When ZnBeSe2 in Cm is calculated with r2SCAN shifted to the HSE06 gap, the b-axis refractive index at 589 nm is 2.48, the refractive index at 589 nm in a direction 31° from the a axis is 2.51 and the index of refraction at 589 nm for light polarized 58° from the c-axis is 2.53. When CaYNb2O7 in Imma is calculated with r2SCAN shifted to the HSE06 gap, the refractive index na at 589 nm is 2.15, the b-axis refractive index at 589 nm is 2.06 and the index of refraction for c-polarized light (589 nm) is 2.11. When Rb3Cr(OH)6 in R-3c is calculated with r2SCAN+U shifted to the HSE06 gap, the index of refraction at 589 nm for light polarized perpendicular to the c-axis is 1.61 and the index of refraction for c-polarized light (589 nm) is 1.65. We ran r2SCAN+rVV10 shifted to the HSE06 gap on NaAuNpTe3 in Cmcm and found that its refractive index na at 589 nm is 3.65, its b-axis refractive index at 589 nm is 3.26 and its index of refraction for c-polarized light (589 nm) is 3.12. When RaSr2CoO5 in I4/mcm is calculated with r2SCAN+U shifted to the HSE06 gap, the index of refraction at 589 nm for light polarized perpendicular to the c-axis is 2.33 and the index of refraction for c-polarized light (589 nm) is 2.52. We ran r2SCAN+rVV10 shifted to the HSE06 gap on PbCdGe2Cl8 in P-1 and found that its refractive index at 589 nm in a direction 33° from the a axis is 2.05, its index of refraction at 589 nm for light polarized 36° from the c-axis is 2.11 and its index of refraction at 589 nm along a principal axis tilted 46° from b is 2.13. We ran r2SCAN shifted to the HSE06 gap on RbNa3Cu2As2 in Pm and found that its refractive index at 589 nm in a direction 24° from the a axis is 2.81, its index of refraction at 589 nm for light polarized 39° from the c-axis is 3.34 and its b-axis refractive index at 589 nm is 4.09. When Sr2InGaO5 in Cmc2_1 is calculated with r2SCAN shifted to the HSE06 gap, the refractive index na at 589 nm is 1.97, the b-axis refractive index at 589 nm is 1.94 and the index of refraction for c-polarized light (589 nm) is 1.92.